DFT results

r2SCAN gives CaC2O2N2 in R3c a thermal pressure coefficient along the a axis at room temperature of 1.8 MPa/K, a compressive thermal stress along b per unit temperature rise in a fixed cell at room temperature of 1.8 MPa/K and a ∂Pc/∂T at constant strain at room temperature of 2.9 MPa/K.
HSE06 gives the O 1s core level of BaTiOF4 in Pbcm a binding energy with respect to the top of the valence band of 526.13 eV.
HSE06 predicts that MgMnGe2O6 in C2/c has an electronic dielectric constant of 3.32, a RI of 1.82, an optical anisotropy Δn of 0.041, a sub-bandgap reflectance of 0.085 and an electronic polarizability of 11.9 Å³ per formula unit.
r2SCAN + SOC predicts that holes in BaZnBi2 in I4/mmm (remark: The undoped crystal's own electrons and holes change the coefficient by 10 μV/K or more up to 10²⁰ per cm³ at 300 K, up to 10²¹ at 600 K and up to 10²¹ at 900 K, and the second set's often at heavier doping and lower temperature too. Those values, of which some even have their sign reversed, hang on the overlap, and on giving electrons and holes the same relaxation time. r2SCAN can close a real gap. HSE06 gives these bands no gap) has a max. power factor/τ (T = 300 K) of 16 ×10¹⁰ W/(m K² s), a max. power factor/τ (T = 600 K) of 24 ×10¹⁰ W/(m K² s) and a max. power factor/τ (T = 900 K) of 15 ×10¹⁰ W/(m K² s).